DFT (r2SCAN) predicts that Al7As3Sb4 (space group Cm) has a formation energy from the elements of -0.40 eV per atom.
DFT-PBE predicts that ZnTeO4 (space group Pnma) has a formation energy from the elements of -0.98 eV per atom.
DFT (r2SCAN) gives BaCdSbF (space group P4/nmm) (remark: doubtful: it includes the strain energy of another functional's geometry) a formation energy from the elements of -2.03 eV per atom.
DFT (r2SCAN) predicts that Cd2Hg2ZnTe5 (cadmium mercury zinc telluride) (space group R3m) has a formation energy from the elements of -0.40 eV per atom.
DFT (LDA) predicts that Rb2FCl (space group P4/mmm) has a formation energy from the elements of -2.37 eV per atom.
PET-OMat-S (machine-learned potential) predicts that La3ScAg4 intermetallic (space group Im-3m) has a formation energy from the elements of -0.22 eV per atom.
DFT (LDA) gives Mg2ZrGeO6 (space group Pmm2) (remark: doubtful: it includes the strain energy of another functional's geometry) a formation energy from the elements of -2.67 eV per atom.
DFT-PBEsol predicts that K3TaV2O9 (potassium tantalum vanadium oxide) (space group P4/mmm) has a formation energy from the elements of -2.37 eV per atom.
r²SCAN+D4 gives In2Ga2SSe3 (space group P3m1) a formation energy from the elements of -0.68 eV per atom.
SCAN gives PtCoNi6 intermetallic (space group P4/mmm) (remark: doubtful: it includes the strain energy of another functional's geometry) a formation energy from the elements of -0.08 eV per atom.
PET-OMat-S (machine-learned potential) gives a freestanding sheet of GeSSe a formation energy from the elements of -0.16 eV per atom.
PET-OMat-S (machine-learned potential) gives Ru4SbP (space group P4mm) a formation energy from the elements of 0.02 eV per atom.